Computed values

- freestanding Hf0.5Zr0.5O2 membrane with (110) faces and 8 cation layers, derived from the polar oIII polymorph (Pca2_1), polar along c, Hf and Zr ordered in alternate layers, after adsorption of 2 H2O on each face of the 37 Å² cell: r2SCAN+rVV10 (remark: not checked against measurements; sensitive to the arrangement of H) mean bond length of OH bound to 3 cations (at the face with the lower vacuum level) 2.26 Å, mean Bader charge of OH bound to 3 cations (at the face with the lower vacuum level) -0.68 e
- a free-standing (101) film of 8 cation layers cut from non-polar orthorhombic (Pbcn) ZrO2, indexed on a 5.0 × 5.6 × 5.2 Å cell, with 3 H2O taken up on each face per 41 Å² cell: r2SCAN+rVV10 (remark: not checked against measurements; the Pbcn crystal isn't quite a minimum) mean bond length of OH bound to 3 cations (at the surface) 2.31 Å, mean Bader charge of OH bound to 3 cations (at the surface) -0.70 e, mean bond length of H2O bound to 1 cation (at the surface) 2.39 Å, mean Bader charge of H2O bound to 1 cation (at the surface) 0.00 e
- substrate-free HfO2 film 8 cation layers thick, cut parallel to the (011) plane of the monoclinic P21/c crystal, adsorbate density 4 H2O/37 Å² on each face: r2SCAN+rVV10 (remark: not checked against measurements) mean bond length of OH bound to 3 cations (at the surface) 2.26 Å, mean Bader charge of OH bound to 3 cations (at the surface) -0.69 e, mean Bader charge of H2O bound to no cations (at the surface) -0.03 e, mean bond length of H2O bound to 1 cation (at the surface) 2.29 Å, mean Bader charge of H2O bound to 1 cation (at the surface) -0.01 e